DFT results

We ran r²SCAN+rVV10 on Co₇AuIn₄ (#10) and found that its D(E) averaged from about 0.4 eV below to about 0.4 eV above EF is 0.801 states/eV per atom, its spin polarization near EF is -58.42 % and its max. atomic spin moment ms is 2.243 μ_B.
We ran PBE on NbAg₃ (#221) and found that its ρ is 9.466 g/cm³, its mean nearest-neighbour (NN) spacing is 2.956 Å, its unit cell dimension a is 4.181 Å and its average Ag-site bond length (12 nearest neighbors) is 2.956 Å.